DFT results

orthorhombic IrScH$_{3}$ (Cmcm), reaction: emptying_H2 | the RPA on a reaction (on r2SCAN's orbitals) | average H$_{2}$ desorption energy for complete release (RPA) 0.35 eV per molecule